Cd2Sn2As3P (C2) was studied in PBE, where its mass density equals 5.218 g/cc, its average distance from each atom to its closest neighbor equals 2.608 Å, its lattice parameter a equals 13.51 Å, its unit-cell parameter b equals 6.169 Å, its c-axis length equals 6.135 Å and its β angle of the conventional unit cell equals 116.7 deg.
A Nb-for-Hf substitution in tetragonal AgHf2Sb3 (P-4m2) (1 in 8) was studied in r2SCAN, where its near-Fermi-level density of states (DOS, window half-width ≈ 0.4 eV) equals 0.447 states/eV per atom.
Within PBEsol, a Sn-for-In substitution in orthorhombic InVO4 (Cmcm) (25% Sn) (remark: doubtful) is found to have a net μ_spin per cell of 0.018 μB and a largest on-site spin moment of 0.002 μB.
A neutral I vacancy in CsCl-type CsI (32-atom cell) was studied in PW91 (remark: doubtful), where its net μ_spin per cell equals 0.001 μB and its largest on-site spin moment equals 0.000 μB.
A sheet of InScTe3 (Cm) (1 layer) was studied in SevenNet-l3i5+D3(BJ) (machine-learned potential), where its energy of cleavage equals 0.4 J/m2.
Within PET-OMat-S+D3(BJ) (machine-learned potential), orthorhombic PtF4(100) surface (Fdd2) (11.6 Å film) is found to have a surface energy γ of 0.9 J/m2.
Within PBE, a Cu-for-Ru substitution in CsCl-type AlRu (1 in 16) is found to have a substitution energy E_sub of 0.2 eV.
Al substituting for Si (site 1 of 2) in HfSnSi2O8 (I-4m2) (1 in 6) was studied in PBE (remark: doubtful), where its net μ_spin per cell equals 0.426 μB and its largest on-site spin moment equals 0.040 μB.